Computed values

With r²SCAN with HSE06 band edges, we obtain for the Cu$_\text{Mg}$ defect in alpha-MgSO$_{4}$ (at the allowed chemical potentials that minimize its formation energy) a defect formation energy at mid-gap of 0.30 eV.

With r²SCAN+SOC, we obtain for beta-GaS (P6$_{3}$/mmc) a S$_{a}$ (undoped, 900 K) of -833 μV K⁻¹ and an undoped thermopower at 900 K with ∇T along c of 804 μV K⁻¹.

With r²SCAN+rVV10 with HSE06 band edges, we obtain for P$\bar{3}$m1 CaMg$_{2}$Bi$_{2}$(0001) deposited on P$\bar{4}$m2 AlGaAs$_{2}$(001) [zincblende (100)] (remark: this method missed its lab check) a barrier height for holes going from CaMg$_{2}$Bi$_{2}$ to AlGaAs$_{2}$ of 0.88 eV.

With a learned potential, we obtain for non-crystalline Ge$_{9}$Sb$_{13}$Te$_{22.6}$S$_{55.4}$ (at.%) an average CN of 2.340.